Computed values

C vacancy with added 3 H near the interface of SiO2 on the polar faces of 4H-SiC, 3.8 Å inside 4H-SiC from interface 1, SiO2/4H-SiC on the (0001) Si face by TASK (remark: one site in one model; one charge is only metastable; the same calculation in HSE06 missed its lab check) => defect level (+3/+1) above E_V of 4H-SiC -0.47 eV, defect level (+2/+1) above E_V of 4H-SiC -1.63 eV